reaction Ni(acac)2* → Ni(acac)* + acac* on Ni/Si-terminated NiSi(111), acac: acetylacetonate; rev-vdW-DF2 (remark: DFT didn't follow the whole path); Ni-O distance in the transition state (breaking bond): 1.95 Å; magnitude of the transition state's imaginary frequency (rigid slab): 61 cm-1; net Bader charge on the adsorbate in the transition state: -1.71 e; zero-point correction to the forward barrier: -0.03 eV